DFT results

compound & space group & system & method & remark & result \\
\hline
tetragonal SrZn$_2$P & I$\bar{4}$m2 & same cell size and shape as SrAu$_2$P & HSE06 hybrid DFT & - & calculated band gap 0.00 eV \\
AuIn & P4/nmm & - & r2SCAN meta-GGA & - & density of states within about 0.4 eV of the Fermi energy 0.283 states/eV per atom \\
tetragonal MgLaNS & P4/mmm & - & r2SCAN meta-GGA & - & E$_{form}$ -1.46 eV per atom \\
triclinic ZnCdSn$_2$P$_3$As & P1 & (001) plane strained biaxially by +1% & MACE-MPA-0 (machine-learned potential) & without LO-TO splitting & highest-frequency Γ mode without LO–TO splitting 313 cm^-1 \\
tetragonal Li$_2$CdSnS$_4$ & I$\bar{4}$2m & (001) plane strained biaxially by -3% & r2SCAN meta-GGA & - & perpendicular strain ε$_⊥$ along the (001) normal 3.895 % \\
rhombohedral AsGa$_3$N$_4$ & R3m & - & MS0 & - & density of states within about 0.2 eV of the Fermi energy 0.464 states/eV per atom \\
rhombohedral Mg$_2$CdHg$_4$Te$_7$ & R3m & - & HSE12s & - & calculated lowest direct band-gap energy E$_{dir}$ 0.655 eV \\
rhombohedral NaLiTiTeO$_6$ & R3 & - & HSE06 hybrid DFT & doubtful: it includes the strain energy of another functional's geometry & ΔE$_{mix}$ vs. R3 Na$_2$TiTeO$_6$ and R3 Li$_2$TiTeO$_6$ 1.923 meV atom⁻¹ \\
BaIr2Pd & R3m & - & MACE-MPA-0 (machine-learned potential) & - & E$_{form}$ -0.16 eV per atom \\
tetragonal Hf$_4$Pd & I4/mmm & same cell size and shape as Ti$_4$Pd & r2SCAN meta-GGA & - & lowest zone-centre optic mode frequency (negative when imaginary) 91.54 cm^-1 \\
tetragonal Na$_2$MnSnS$_4$ & I$\bar{4}$ & +3% biaxial (001) strain at constant perpendicular cell length & r2SCAN+rVV10 & doubtful: it relaxed to a cell whose proportions differ from the given one's by over 8% & largest local magnetic moment (spin contribution) 4.365 Bohr magnetons; E$_{strained}$ − E$_{unstrained}$ 12.07 meV atom⁻¹; mean biaxial stress (tension positive) 2.436 GPa \\
Sr3As2 & P-3m1 & - & HSE03 & - & calculated lowest direct band-gap energy E$_{dir}$ 1.274 eV \\